First-principles data

Q: What does r2SCAN meta-GGA give for the recoil ejection of F from the surface of bare buckled-dimer Si(100)-p(2×2) + F (13.5 nm⁻²) (kick along the outward normal to the F atom, which has 1 F-Si bond to the surface and is outermost, 1.18 nm² cell at 0 K)?
A: The length of the F-Si bond anchoring it to the surface prior to recoil is 1.60 Å and the QTAIM charge of the kicked F atom prior to the kick is -0.84 e.